DFT results

With r²SCAN on HSE06 geometries, we obtain for an iron atom occupying an aluminum lattice site (Fe_{Al}) in α-alumina (charge 0, spin 5/2, about C3 symmetry, nucleus: Al with 6 O at 1.85 to 1.98 Å, 3.47 Å from the atom with the most spin, mean of 3 alike) (remark: the sign means little, as η is near 1) a quadrupole coupling eQVzz/h of ²⁷Al of 2.15 MHz.